Relaxed structures from a DFT study of these cases:
- C on O's site with added H near the interface of amorphous Al2O3 on amorphous In3GaZn2O8
- C on O's site near the interface of amorphous Al2O3 on amorphous In3GaZn2O8

They can include metastable forms and reference structures, such as a clean host or a free molecule. Learned potentials proposed many of the starting structures, and made any amorphous part.

A periodic cell (Al52CGa10In30O157Zn20, charge +4), relaxed in HSE06:
270
Lattice="11 0 0 0 11 0 0 0 26.1985" pbc="T T T"
O 0.371 10.115 0.212
In 8.347 3.51 0.349
O 7.56 9.365 0.256
Zn 3.618 0.235 0.629
In 2.616 3.614 0.565
Zn 6.865 0.105 0.674
O 5.578 7.079 0.655
In 9.437 9.193 1.048
O 6.022 3.143 1.091
Ga 5.731 5.182 1.06
In 3.51 7.446 1.124
O 9.204 5.165 1.221
In 10.961 6.223 1.182
O 1.364 7.782 1.165
O 3.836 5.145 1.469
Zn 0.145 2.336 1.599
O 3.403 1.861 1.731
O 3.337 9.641 1.705
O 9.273 2.311 1.762
Zn 1.428 9.863 1.937
O 9.505 7.555 2.439
O 5.913 10.911 2.423
O 1.511 3.495 2.533
In 5.422 1.936 2.575
O 8.925 10.489 2.609
O 0.909 0.779 2.654
O 6.488 5.459 2.773
Zn 8.429 5.79 2.894
O 4.075 7.396 3.194
Zn 3.662 4.582 3.312
Ga 2.468 1.811 3.428
Ga 10.412 0.022 3.509
O 0.762 6.361 3.509
Zn 8.793 2.635 3.555
In 4.197 9.594 3.608
O 0.431 9.416 3.691
Ga 10.573 7.736 3.888
O 7.059 1.905 3.956
O 4.324 2.934 4.005
In 7.256 10.645 4.096
O 9.476 4.37 4.193
In 5.939 6.898 4.22
O 3.378 0.359 4.346
In 0.618 4.383 4.31
Zn 2.588 6.923 4.402
O 5.931 9.037 4.633
O 9.946 1.308 4.739
O 7.986 6.71 4.828
O 2.701 5.093 4.91
O 1.639 2.583 5.008
O 3.033 8.5 5.438
Zn 1.224 9.111 5.546
O 8.724 9.985 5.513
In 5.663 2.442 5.588
O 10.656 7.857 5.746
Zn 0.61 1.31 5.868
In 8.415 4.805 5.944
O 6.651 0.669 6.139
O 5.297 6.648 6.202
Zn 3.322 0.441 6.306
O 6.513 4.135 6.276
In 8.359 8.143 6.372
In 8.797 0.897 6.525
O 0.443 4.582 6.591
O 1.465 10.649 6.591
In 2.521 3.918 6.652
O 3.921 2.275 6.797
In 4.64 8.408 6.91
Zn 10.911 6.356 6.953
O 8.914 3.05 7.118
O 8.937 6.306 7.369
Zn 5.576 5.252 7.533
O 10.689 1.122 7.56
O 4.261 10.335 7.626
O 6.823 8.75 7.757
In 6.261 10.918 8.058
O 3.792 4.843 8.2
Ga 0.515 10.561 8.192
In 10.791 3.096 8.382
O 8.167 0.679 8.518
O 1.824 2.95 8.486
O 0.431 7.298 8.603
O 5.846 1.891 8.824
In 7.672 2.88 8.846
In 3.917 2.744 8.932
O 10.02 9.681 8.867
O 4.351 7.973 9.093
O 6.76 4.813 9.193
Zn 8.55 5.732 9.193
Zn 3.172 6.328 9.369
C 1.202 6.954 9.555
O 1.626 10.274 9.583
O 9.427 4.055 9.665
In 6.469 8.197 9.773
In 3.686 10.015 9.816
O 5.907 10.236 10.13
O 8.569 7.408 10.237
Ga 10.173 8.386 10.166
In 9.212 0.246 10.266
O 3.537 1.134 10.265
O 10.687 1.714 10.281
Zn 1.488 1.034 10.484
O 0.723 7.269 10.712
Zn 5.951 1.31 10.776
O 7.885 1.862 10.924
O 4.728 3.239 10.87
O 6.165 6.707 11.245
In 6.04 4.66 11.274
O 3.438 6.068 11.307
In 9.524 3.053 11.635
O 9.854 9.652 11.555
O 3.626 9.519 11.95
Ga 3.587 2.255 12.052
Zn 8.023 6.748 12.1
O 2.034 1.27 12.316
O 0.072 4.224 12.332
O 7.905 4.705 12.335
In 1.866 5.314 12.31
In 4.5 7.548 12.321
O 5.134 1.314 12.722
O 6.141 8.722 12.809
Zn 5.295 10.4 12.924
O 3.032 3.741 13.009
O 10.035 1.612 13.258
Ga 9.952 9.086 13.322
O 8.681 7.753 13.534
Ga 0.837 1.447 13.648
In 2.367 9.432 13.613
O 0.586 8.318 13.711
O 5.757 3.963 13.796
O 3.329 7.513 13.977
Al 10.988 4.234 14.114
Al 7.598 4.33 14.117
Ga 5.975 2.096 14.212
O 1.071 5.607 14.242
O 7.73 2.55 14.436
Zn 3.955 4.415 14.503
In 7.122 8.72 14.624
O 6.346 10.717 14.647
O 1.27 10.929 14.562
O 9.402 4.688 14.685
O 0.912 2.9 14.755
O 9.441 10.055 14.826
Al 0.752 7.128 15.026
In 9.138 1.194 15.205
O 7.242 5.739 15.248
O 3.092 9.439 15.637
Al 8.946 6.007 15.827
O 10.174 7.308 15.841
Al 3.649 7.692 15.84
O 5.255 1.736 15.907
O 4.077 5.827 15.87
O 5.635 7.769 15.916
Al 6.13 0.205 16.324
O 3.026 3.601 16.273
O 1.94 6.982 16.281
Al 9.773 9.034 16.306
Al 1.848 10.552 16.26
Al 5.798 5.953 16.373
Al 1.209 2.691 16.534
O 8.064 8.618 16.588
O 10.36 2.147 16.679
Al 2.341 5.256 16.684
O 7.819 0.521 16.771
O 2.06 1.187 16.842
O 0.313 9.739 16.918
Al 4.537 2.97 17
O 0.638 4.372 17.036
O 5.765 4.261 17.167
O 8.886 5.151 17.357
O 5.497 9.931 17.362
Al 9.78 3.61 17.495
Al 6.544 8.357 17.48
O 3.898 7.807 17.844
O 8.048 2.936 17.907
O 6.683 6.48 17.919
Al 7.294 4.526 18.078
O 2.607 10.293 18.159
Al 4.11 9.46 18.339
Al 7.931 1.274 18.366
O 4.211 2.083 18.444
O 2.553 5.349 18.433
Al 2.541 1.163 18.688
Al 0.853 9.646 18.656
O 1.419 2.617 18.756
Al 2.74 7.012 18.923
Al 1.124 4.425 19.1
O 6.477 0.641 19.159
O 1.358 8.041 19.168
O 6.83 8.605 19.228
O 10.207 3.544 19.253
O 10.176 9.122 19.252
O 9.356 0.912 19.355
O 0.826 0.246 19.536
Al 10.905 1.886 19.547
O 0.036 5.788 19.483
Al 7.246 6.875 19.675
O 7.537 4.834 19.838
Al 5.084 1.592 19.939
Al 10.698 7.484 19.93
Al 9.45 5.102 20.067
O 8.947 6.875 20.079
O 4.546 9.421 20.126
Al 9.492 10.376 20.24
Al 6.392 10.047 20.291
O 3.38 0.914 20.361
O 3.466 6.821 20.516
O 5.943 2.908 20.905
O 1.865 4.342 20.884
O 5.964 6.456 20.858
O 7.991 10.238 21.062
O 0.47 1.935 21.265
Al 6.15 4.709 21.29
Al 4.837 7.814 21.27
Al 0.966 0.214 21.439
O 5.596 0.438 21.389
Al 3.806 10.529 21.449
Al 2.978 5.533 21.608
O 0.2 7.458 21.641
O 2.106 9.861 21.552
O 9.826 4.683 21.749
O 10.432 10.412 21.707
O 6.164 8.843 21.949
Al 1.418 3.119 22.074
Al 6.49 1.78 22.219
O 4.395 4.609 22.179
Al 1.744 8.174 22.387
Al 0.19 5.789 22.583
O 3.651 8.266 22.584
Al 7.6 9.523 22.619
O 8.175 2.192 22.716
O 7.205 4.809 22.808
O 1.958 6.329 22.798
O 2.817 2.401 22.947
Al 8.779 3.929 22.959
O 3.998 10.9 23.262
O 1.003 0.45 23.394
O 0.749 4.063 23.353
O 9.019 8.864 23.446
Al 10.484 9.975 23.389
Al 4.17 3.412 23.469
O 5.623 2.399 23.648
O 7.084 10.968 23.628
Al 2.658 0.851 23.811
O 0.785 8.833 23.881
O 10.125 5.989 23.96
O 5.05 6.403 24.126
Al 8.384 1.202 24.215
Al 6.588 5.702 24.23
Al 4.138 7.84 24.204
Al 5.415 10.708 24.291
Al 9.299 7.393 24.436
O 9.828 0.251 24.548
O 9.347 3.514 24.618
O 7.605 7.05 24.835
O 5.376 9.031 24.83
Al 0.067 3.916 24.94
Al 0.524 0.628 25.283
O 4.046 3.38 25.251
O 2.835 8.007 25.367
O 2.339 0.607 25.478
Al 5.737 2.578 25.53
O 6.617 4.55 25.572
Al 1.074 8.477 25.634
O 7.502 1.738 25.655
O 5.232 0.708 25.762
O 0.45 2.336 25.828
Al 6.536 8.101 25.805
O 10.273 7.81 25.872
O 0.982 4.852 26.153

A periodic cell (Al52Ga10In30O158Zn20), relaxed in r2SCAN:
270
Lattice="11 0 0 0 11 0 0 0 26.1985" pbc="T T T"
O 0.364 10.019 0.221
O 7.563 9.395 0.289
In 8.184 3.505 0.393
In 2.51 3.789 0.539
O 5.574 7.112 0.636
Zn 6.871 0.187 0.739
Zn 3.518 0.382 0.726
O 9.094 5.232 1.035
O 5.871 3.135 1.141
Ga 5.715 5.193 1.054
In 9.437 9.071 1.146
In 10.988 6.041 1.192
In 3.528 7.437 1.174
O 1.373 7.637 1.19
O 3.807 5.232 1.369
Zn 10.949 2.697 1.638
O 3.295 9.654 1.658
O 3.204 2.14 1.798
O 9.1 2.341 1.809
Zn 1.375 9.537 1.982
O 0.927 4.32 2.296
O 5.858 0.144 2.367
O 0.749 1.07 2.491
O 9.771 7.511 2.559
O 8.957 10.525 2.583
O 6.575 5.482 2.695
In 5.222 2.13 2.851
Zn 8.536 5.713 2.86
O 4.183 7.202 3.288
Ga 2.286 1.615 3.363
Zn 3.89 5.19 3.361
In 4.438 9.655 3.42
Ga 10.452 0.168 3.48
O 0.425 9.613 3.632
Zn 8.734 2.679 3.657
O 6.994 1.945 4.027
O 3.644 0.59 4.066
O 9.527 4.385 4.096
O 6.283 9.047 4.108
In 7.447 10.738 4.101
O 4.507 3.569 4.235
In 6.24 6.983 4.208
In 0.595 4.527 4.437
Ga 9.747 8.032 4.399
O 9.781 1.302 4.733
O 8.322 6.741 4.66
O 1.611 2.61 4.803
O 2.496 5.386 4.827
Zn 1.446 9.066 5.217
O 3.414 9.052 5.186
Zn 3.28 7.076 5.429
O 0.255 7.527 5.388
O 9.041 9.49 5.405
In 6.15 2.436 5.905
In 3.167 3.717 5.965
O 6.902 4.353 6.03
In 8.868 5.026 6.044
O 5.269 6.861 6.11
Zn 3.589 10.982 6.058
O 7.093 0.451 6.157
Zn 1.197 1.535 6.403
O 4.176 1.896 6.505
O 0.021 4.798 6.52
O 1.649 10.581 6.455
In 9.125 0.945 6.692
Zn 0.275 6.714 7.144
O 9.086 2.992 7.291
Zn 5.863 5.399 7.258
O 9.072 6.669 7.391
O 2.747 7.309 7.39
In 8.742 8.74 7.38
In 4.671 8.271 7.61
O 10.909 0.921 7.735
O 1.939 2.893 7.69
O 4.127 4.559 7.752
O 4.402 10.363 7.766
Ga 0.778 10.286 8.075
In 6.42 10.961 8.148
O 6.2 2.122 8.181
O 6.803 8.735 8.193
In 0.015 3.492 8.4
O 10.62 8.891 8.503
O 8.539 10.818 8.501
In 4.085 2.585 8.574
Zn 2.925 5.919 8.683
In 7.794 3.222 8.934
O 6.875 5.154 8.945
O 0.266 6.442 9.1
Zn 8.802 6.055 9.202
O 1.138 5.294 9.482
O 9.467 4.305 9.704
O 1.673 10.307 9.652
O 4.679 8.421 9.767
In 3.764 10.33 9.952
O 3.318 1.44 10.097
O 10.748 2.012 10.224
Ga 10.762 8.186 10.316
O 5.945 10.826 10.258
In 9.377 0.364 10.397
Zn 1.382 1.074 10.445
In 6.859 8.706 10.414
O 3.653 5.95 10.493
O 8.9 7.544 10.461
O 5.054 3.108 10.626
In 5.566 5.045 10.602
O 8.033 2.005 10.739
Zn 6.209 1.55 11.116
O 6.345 6.716 11.407
O 1.125 7.692 11.449
In 9.612 3.304 11.65
O 10.188 9.724 11.55
In 1.794 5.674 11.697
In 4.414 7.674 11.722
Ga 3.544 2.477 11.833
O 3.514 9.72 12.049
Zn 8.231 6.484 12.072
O 1.996 1.508 12.228
O 8.039 4.598 12.395
O 3.051 4.116 12.515
O 0.11 4.559 12.456
O 6.101 8.98 12.468
O 4.979 1.506 12.773
Zn 4.997 10.525 13.037
O 9.946 1.589 13.108
O 3.17 6.938 13.2
In 2.017 8.93 13.205
Ga 9.891 9.061 13.273
Ga 0.762 1.371 13.525
O 8.579 7.761 13.467
Zn 3.898 5.141 13.896
O 5.642 4.173 13.976
Al 7.56 4.334 14.085
O 0.328 8.141 14.062
Al 0.091 4.3 14.193
O 1.156 10.735 14.243
Ga 5.716 2.35 14.264
O 7.552 2.546 14.421
In 6.942 8.629 14.425
O 6.093 10.534 14.634
O 0.815 2.781 14.708
O 9.432 4.621 14.801
O 9.318 10.053 14.76
O 1.179 5.475 14.884
In 9.01 1.178 15.081
O 7.226 5.716 15.278
O 2.902 9.152 15.342
Al 0.615 7.065 15.4
O 3.905 5.834 15.786
O 5.491 7.697 15.83
O 5.109 1.682 15.89
Al 8.877 5.887 15.94
Al 1.691 10.386 15.92
O 10.005 7.228 16.108
Al 3.575 7.665 16.077
Al 9.593 9.013 16.238
Al 5.983 0.139 16.257
O 2.813 3.463 16.33
Al 5.683 5.847 16.268
Al 1.127 2.545 16.497
Al 2.182 5.149 16.495
O 7.879 8.639 16.48
O 10.228 1.986 16.639
O 1.886 7.051 16.594
O 7.669 0.455 16.692
O 1.928 0.961 16.693
O 0.221 9.637 16.796
Al 4.349 2.912 16.957
O 0.429 4.196 17.1
O 5.603 4.197 17.133
O 5.345 9.874 17.324
Al 6.419 8.303 17.402
Al 9.675 3.471 17.452
O 8.761 5.028 17.464
O 6.551 6.427 17.846
O 7.9 2.815 17.878
O 3.906 7.749 17.909
Al 7.136 4.395 18.056
O 2.543 10.158 18.151
Al 7.811 1.144 18.309
O 2.448 5.221 18.318
O 4.104 1.952 18.398
Al 4.055 9.406 18.422
Al 0.762 9.549 18.539
Al 2.443 0.998 18.593
O 1.315 2.44 18.66
Al 2.586 6.898 18.794
Al 1.02 4.3 18.972
O 1.24 7.962 19.137
O 6.376 0.529 19.164
O 10.084 3.398 19.231
O 6.723 8.552 19.174
O 10.059 9.038 19.17
O 9.243 0.785 19.305
O 10.948 5.682 19.428
O 0.718 0.11 19.482
Al 10.801 1.755 19.487
Al 7.113 6.804 19.594
O 7.374 4.736 19.805
Al 4.972 1.501 19.922
Al 9.33 5 19.936
Al 10.586 7.392 19.852
O 8.827 6.778 19.955
O 4.47 9.337 20.175
Al 9.407 10.265 20.219
O 3.263 0.808 20.34
Al 6.316 9.955 20.307
O 3.326 6.751 20.437
O 1.788 4.205 20.779
O 5.843 6.39 20.802
O 5.814 2.812 20.903
O 7.913 10.156 21.07
O 0.392 1.812 21.204
Al 6.032 4.635 21.254
Al 4.723 7.726 21.259
Al 0.897 0.1 21.377
O 5.479 0.347 21.392
Al 2.847 5.443 21.506
O 2.027 9.755 21.533
Al 3.717 10.46 21.479
O 9.677 4.643 21.64
O 0.047 7.393 21.584
O 10.357 10.322 21.69
Al 1.321 3.022 21.999
O 6.099 8.749 21.958
O 4.275 4.559 22.13
Al 6.394 1.675 22.241
Al 1.625 8.075 22.351
Al 0.019 5.713 22.488
O 8.079 2.173 22.635
O 3.549 8.163 22.578
O 1.802 6.214 22.701
Al 7.507 9.503 22.662
O 7.084 4.785 22.779
O 2.707 2.352 22.936
Al 8.664 3.918 22.888
O 0.546 3.951 23.227
O 3.884 10.844 23.298
O 0.923 0.344 23.399
Al 4.067 3.379 23.447
Al 10.442 9.984 23.414
O 8.949 8.868 23.492
O 6.982 0.012 23.593
O 5.516 2.362 23.642
Al 2.544 0.817 23.845
O 9.915 5.884 23.863
O 0.693 8.728 23.856
O 4.961 6.363 24.095
Al 8.392 1.355 24.234
Al 6.511 5.694 24.218
Al 4.096 7.83 24.208
Al 5.333 10.73 24.328
Al 9.243 7.353 24.44
O 9.203 3.344 24.538
O 9.762 0.273 24.579
O 7.531 7.045 24.822
O 5.358 9.027 24.805
Al 10.934 3.84 24.851
O 3.937 3.388 25.224
Al 0.423 0.617 25.422
O 2.797 8.002 25.369
O 2.238 0.689 25.533
O 6.523 4.52 25.547
Al 5.599 2.564 25.568
Al 1.026 8.384 25.621
O 7.387 1.737 25.657
O 5.096 0.728 25.776
O 0.944 4.909 25.844
Al 6.534 8.148 25.82
O 0.273 2.355 25.866
O 10.252 7.712 25.867

A periodic cell (Al52CGa10HIn30O157Zn20, charge +1), relaxed in r2SCAN:
271
Lattice="11 0 0 0 11 0 0 0 26.1985" pbc="T T T"
O 0.376 10.13 0.225
In 8.302 3.482 0.339
O 7.546 9.446 0.281
In 2.532 3.747 0.592
O 5.581 7.104 0.609
Zn 6.887 0.206 0.802
Zn 3.567 0.367 0.751
O 9.262 5.179 0.961
Ga 5.737 5.213 1.052
In 3.505 7.429 1.089
O 5.971 3.163 1.172
O 1.358 7.764 1.194
In 9.405 9.153 1.153
O 3.856 5.191 1.41
In 0.108 6.064 1.415
Zn 0.043 2.47 1.601
O 9.179 2.248 1.745
O 3.284 9.694 1.705
O 3.298 2.066 1.882
Zn 1.347 9.727 1.985
O 1.039 4.01 2.275
O 5.87 0.109 2.446
O 9.41 7.496 2.455
O 0.859 0.818 2.592
Zn 8.461 5.704 2.651
O 8.884 10.557 2.652
In 5.321 2.113 2.832
O 6.536 5.596 2.767
O 4.009 7.235 3.147
Ga 2.361 1.568 3.43
Zn 4.125 5.182 3.404
In 4.352 9.521 3.486
Ga 10.373 0.116 3.575
Zn 8.876 2.717 3.566
O 0.57 6.534 3.618
O 0.235 9.436 3.663
O 7.165 1.967 3.982
O 9.421 4.514 3.986
O 3.667 0.483 4.208
Zn 2.337 7.155 4.199
Ga 10.172 7.726 4.157
O 6.187 8.932 4.177
In 7.286 10.704 4.172
O 4.678 3.531 4.252
In 0.63 4.48 4.31
In 6.418 6.888 4.536
O 10.098 1.502 4.74
O 1.776 2.625 4.829
O 2.651 5.349 4.87
O 8.518 7.113 5.077
O 2.999 8.782 5.056
Zn 1.185 9.363 5.418
O 8.834 10.135 5.649
In 6.321 2.806 5.704
O 6.808 4.914 5.713
O 10.839 8.049 5.946
Zn 4.263 0.444 6.046
O 6.365 0.502 6.023
In 8.901 5.011 6.023
In 3.198 3.839 6.087
O 10.996 4.745 6.306
Zn 1.177 1.593 6.366
O 5.402 7.085 6.362
In 9.121 1.005 6.546
O 4.464 2.31 6.642
O 1.574 10.682 6.691
O 8.231 2.927 6.797
In 8.848 8.403 6.914
In 3.839 8.248 6.985
Zn 0.306 6.473 7.177
Zn 5.898 5.523 7.345
C 2.161 6.899 7.596
O 4.328 10.249 7.591
O 2.004 2.891 7.655
O 9.375 6.433 7.679
O 10.845 1.191 7.828
H 2.763 6.014 7.874
In 6.388 10.75 8.042
O 4.255 4.673 8.094
O 7.245 8.788 8.238
Ga 0.602 10.439 8.221
O 8.286 0.62 8.445
In 3.918 2.594 8.711
O 10.133 9.34 8.729
O 5.886 1.736 8.897
In 7.714 2.796 8.891
O 6.891 4.835 8.952
In 0.409 2.963 9.103
O 3.939 8.069 9.227
Zn 8.697 5.601 9.284
O 9.506 3.806 9.601
O 1.594 9.906 9.69
Zn 2.284 7.414 9.773
In 3.782 10.138 9.787
O 3.189 1.144 10.029
In 4.939 5.18 10.085
In 9.211 0.135 10.222
Ga 10.288 8.184 10.236
O 5.901 10.275 10.206
In 6.815 8.362 10.255
O 1.891 3.677 10.388
O 10.771 1.446 10.544
O 0.63 6.983 10.53
O 8.685 7.214 10.452
O 4.668 3.25 10.738
Zn 1.426 0.494 10.819
Zn 5.908 1.592 10.903
O 7.901 1.694 10.916
O 3.263 6.238 11.089
O 6.071 6.569 11.121
O 9.868 9.556 11.498
Ga 3.068 2.693 11.601
In 9.297 2.901 11.85
In 1.515 5.25 11.851
O 3.644 9.535 11.956
Zn 8.032 6.316 12.138
In 4.494 7.518 12.246
O 2.125 1.272 12.412
O 10.847 4.068 12.388
O 7.953 4.48 12.531
O 6.286 8.694 12.53
O 5.208 1.281 12.685
Zn 5.412 10.401 12.767
O 2.904 4.003 12.889
O 10.022 1.416 13.332
Ga 9.92 8.982 13.283
O 8.673 7.601 13.457
Ga 0.838 1.434 13.678
O 0.615 8.364 13.69
In 2.442 9.47 13.654
O 0.952 5.661 14.004
O 3.461 7.559 13.985
Al 10.964 4.238 14.127
Ga 5.854 2.088 14.186
O 5.681 3.932 14.203
Al 7.533 4.215 14.239
O 7.674 2.409 14.444
Zn 3.848 4.513 14.375
In 7.107 8.529 14.538
O 6.265 10.437 14.639
O 1.267 10.917 14.608
O 0.908 2.901 14.764
O 9.386 9.928 14.8
O 9.421 4.527 14.928
Al 0.738 7.088 14.928
In 9.115 1.094 15.228
O 7.269 5.714 15.308
O 3.051 9.387 15.714
O 10.186 7.249 15.819
Al 3.643 7.645 15.846
O 5.211 1.586 15.903
O 4.041 5.776 15.899
Al 8.957 5.954 15.917
O 5.618 7.691 15.912
O 1.913 6.9 16.197
Al 6.096 0.066 16.261
O 2.981 3.537 16.303
Al 9.747 8.955 16.288
Al 1.803 10.511 16.296
Al 5.771 5.855 16.368
Al 1.206 2.656 16.532
O 8.061 8.482 16.596
O 10.361 2.069 16.709
Al 2.354 5.208 16.693
O 7.778 0.402 16.772
O 2.03 1.142 16.882
O 0.257 9.707 16.95
Al 4.516 2.875 16.954
O 0.61 4.329 17.065
O 5.728 4.18 17.201
O 5.472 9.854 17.382
Al 9.757 3.571 17.452
O 8.861 5.14 17.483
Al 6.527 8.289 17.473
O 8.017 2.87 17.857
O 6.611 6.417 17.946
O 3.845 7.76 17.854
Al 7.25 4.452 18.109
O 2.565 10.25 18.212
Al 7.885 1.208 18.347
O 4.184 2.026 18.444
O 2.523 5.322 18.446
Al 4.074 9.412 18.351
Al 2.513 1.131 18.715
Al 0.804 9.616 18.691
O 1.397 2.582 18.802
Al 2.701 6.978 18.949
Al 1.092 4.388 19.096
O 6.446 0.594 19.186
O 10.159 3.499 19.24
O 1.307 7.997 19.173
O 6.81 8.565 19.233
O 10.134 9.095 19.31
O 9.303 0.876 19.37
O 0.008 5.75 19.5
O 0.771 0.214 19.571
Al 10.86 1.853 19.553
Al 7.193 6.832 19.677
O 7.482 4.754 19.867
Al 10.645 7.445 19.944
Al 5.042 1.544 19.952
Al 9.405 5.052 20.032
O 8.897 6.824 20.062
O 4.511 9.375 20.145
Al 6.36 9.998 20.306
Al 9.453 10.358 20.29
O 3.334 0.88 20.396
O 3.423 6.798 20.542
O 5.88 2.852 20.934
O 1.836 4.314 20.887
O 5.914 6.412 20.857
O 7.948 10.214 21.1
O 0.413 1.917 21.288
Al 6.096 4.662 21.3
Al 4.805 7.779 21.297
O 5.536 0.373 21.412
Al 0.923 0.202 21.483
Al 3.762 10.483 21.5
Al 2.935 5.505 21.626
O 2.047 9.834 21.564
O 9.759 4.681 21.737
O 0.135 7.435 21.657
O 10.384 10.414 21.766
O 6.151 8.784 21.968
Al 1.374 3.101 22.085
O 4.351 4.58 22.189
Al 6.426 1.711 22.257
Al 1.69 8.163 22.414
Al 0.138 5.77 22.58
O 3.619 8.295 22.59
O 8.119 2.162 22.678
Al 7.556 9.512 22.671
O 7.147 4.794 22.814
O 1.918 6.325 22.8
Al 8.707 3.891 22.916
O 2.772 2.399 22.968
O 0.682 4.069 23.323
O 3.944 10.9 23.326
O 0.984 0.431 23.451
Al 4.127 3.405 23.503
O 8.984 8.862 23.497
Al 10.449 9.988 23.461
O 7.029 10.995 23.639
O 5.569 2.374 23.678
Al 2.622 0.879 23.887
O 0.742 8.808 23.895
O 10.107 5.95 24.004
O 5.012 6.413 24.064
Al 8.362 1.254 24.233
Al 6.551 5.715 24.237
Al 4.126 7.868 24.212
Al 5.372 10.749 24.37
Al 9.291 7.377 24.503
O 9.792 0.289 24.588
O 9.274 3.466 24.559
O 7.575 7.058 24.849
O 5.375 9.048 24.832
Al 10.965 4.078 24.918
O 3.995 3.392 25.28
Al 0.476 0.701 25.369
O 2.807 8.035 25.357
O 2.3 0.756 25.571
Al 5.664 2.588 25.602
O 6.564 4.542 25.569
O 7.432 1.747 25.661
Al 1.016 8.451 25.664
O 5.158 0.744 25.829
O 0.355 2.448 25.834
Al 6.555 8.163 25.831
O 10.246 7.845 25.904
O 1.042 5.032 25.975
